Calculated properties

Compound	Symmetry	System	Theory	Remark	Formation energy [eV]
In2AlAsSb2	I-4m2	neutral Al interstitial, 30-atom cell, from the pure elements	hybrid DFT (HSE06)	doubtful: it includes the strain energy of another functional's geometry	2.47
La2RhAu3Zn4	P-4m2	neutral Zn vacancy (site 1 of 3), 30-atom cell, from the pure elements	hybrid DFT (HSE06)	doubtful: it includes the strain energy of another functional's geometry	0.98
InPd7Sb2As2	#12	neutral vacant Pd site (Vac_Pd) (6-fold site), 48-atom cell, from the pure elements	PET-MAD-S 1.6 (machine-learned potential)	-	1.40
Ga3Cr	#136	neutral vacant Cr site (Vac_Cr), 32-atom cell, Ga-rich	WC	doubtful: it includes the strain energy of another functional's geometry	1.36
Ga2In4PAs5	#25	neutral vacant As site (Vac_As) (site 4 of 5), 24-atom cell, from the pure elements	PET-OMat-S+D3(BJ) (machine-learned potential)	-	1.91
312 MAX phase Zr3C2Sn	-	neutral vacant C site (Vac_C), 36-atom cell, from the pure elements	DFT (r2SCAN)	-	3.02
Rh2SrP2	#154	neutral vacant Rh site (Vac_Rh) (site 1 of 2), 30-atom cell, from the pure elements	r²SCAN+D3(BJ)-ATM	-	2.97
In8P7Sb	R3m	neutral In vacancy (site 7 of 8), 48-atom cell, from the pure elements	r²SCAN+rVV10	doubtful: it includes the strain energy of another functional's geometry	1.67
ordered In0.875Ga0.125P0.125As0.875	#1	neutral Ga antisite on the As site (Ga_As) (site 4 of 7), 32-atom cell, from the pure elements	DFT (PBEsol)	doubtful	1.58
Nb2Y2C3	#2	neutral Y antisite on the Nb site (Y_Nb), 35-atom cell, from the pure elements	r²SCAN+D3(BJ)-ATM	doubtful: it includes the strain energy of another functional's geometry	0.82
CuSr	#62	neutral vacant Sr site (Vac_Sr) (site 2 of 2), 32-atom cell, Sr-rich	DFT (LDA)	doubtful: it includes the strain energy of another functional's geometry	2.77
TaBa2As3	#63	neutral Cu at an interstitial site (Cu_i), 24-atom cell, from the pure elements	hybrid DFT (HSE06)	doubtful: it includes the strain energy of another functional's geometry	1.09
Zn2NbTi9	#123	neutral vacant Ti site (Vac_Ti) (site 2 of 4), 24-atom cell, from the pure elements	DFT (PBEsol)	-	2.14
Ru2Ba3LiO9	#164	neutral vacant O site (Vac_O) (next to 1 Ru), 30-atom cell, from the pure elements	DFT (r2SCAN)	-	2.76
Cu2Pt7Ca3	#12	neutral Cu antisite on the Pt site (Cu_Pt) (6-fold site), 36-atom cell, from the pure elements	MS1	doubtful: it includes the strain energy of another functional's geometry	0.80
Ca2AgO6I	R3	neutral Ca vacancy (site 2 of 2), 30-atom cell, from the pure elements	DFT (LDA)	doubtful: it includes the strain energy of another functional's geometry	9.19
ZnNi4Sc	#216	neutral Zn antisite on the Ni site (Zn_Ni), 24-atom cell, from the pure elements	hybrid DFT (HSE06)	doubtful: it includes the strain energy of another functional's geometry	-0.04
ordered Sc0.125Ga0.625Al0.25N	#8	neutral vacant N site (Vac_N) (site 4 of 8), 32-atom cell, from the pure elements	rev-vdW-DF2	doubtful: it includes the strain energy of another functional's geometry	4.57
AuRu2Y5	#69	neutral Y antisite on the Ru site (Y_Ru) (site 2 of 2), 32-atom cell, from the pure elements	DFT (r2SCAN)	-	2.72
RhPd3Ge4	Pm	neutral Pd vacancy (site 3 of 3), 32-atom cell, from the pure elements	PET-MAD-S 1.6 (machine-learned potential)	-	1.92
GeSiC	P1	neutral Si-on-Ge antisite (site 1 of 4), 48-atom cell, from the pure elements	DFT (LDA)	doubtful: it includes the strain energy of another functional's geometry	-0.15
Bi2AlZr3Hf3	#189	neutral Zr antisite on the Bi site (Zr_Bi), 27-atom cell, from the pure elements	hybrid DFT (HSE06)	doubtful: it includes the strain energy of another functional's geometry	3.72
Sr6AgIn	C2/m	neutral H interstitial, 32-atom cell, from the pure elements	hybrid DFT (HSE06)	doubtful: it includes the strain energy of another functional's geometry	-0.67
PdTi2Si2	#127	neutral vacant Pd site (Vac_Pd), 30-atom cell, from the pure elements	DFT (LDA)	doubtful: it includes the strain energy of another functional's geometry	3.34
Ga4InCu3Y2	#115	neutral native Cu interstitial (Cu_i), 30-atom cell, from the pure elements	vdW-DF3-opt2	doubtful: it includes the strain energy of another functional's geometry	1.13
TaCs2Br6	#225	neutral vacant Cs site (Vac_Cs), 36-atom cell, from the pure elements	DFT (r2SCAN)	-	2.66
MoTiGe4	#12	neutral vacant Mo site (Vac_Mo), 36-atom cell, from the pure elements	optB86b-vdW	doubtful: it includes the strain energy of another functional's geometry	2.66
SnHfGe2O8	#44	neutral H at an interstitial site (H_i), 36-atom cell, from the pure elements	SevenNet-0 (machine-learned potential)	-	0.24
GaMnCuS3	#1	neutral Cu antisite on the Ga site (Cu_Ga), 36-atom cell, from the pure elements	DFT (PBEsol)	-	1.26
Al2CuPt	#225	neutral vacant Pt site (Vac_Pt), 32-atom cell, from the pure elements	DFT (PBEsol)	-	2.82
AlGa6N7	#8	neutral vacant N site (Vac_N) (site 5 of 7), 28-atom cell, from the pure elements	hybrid DFT (HSE06)	doubtful: it includes the strain energy of another functional's geometry	4.06
Ca3Cu2Ni2As4	P-3m1	neutral Cu vacancy, 33-atom cell, from the pure elements	DFT (LDA)	doubtful: it includes the strain energy of another functional's geometry	0.58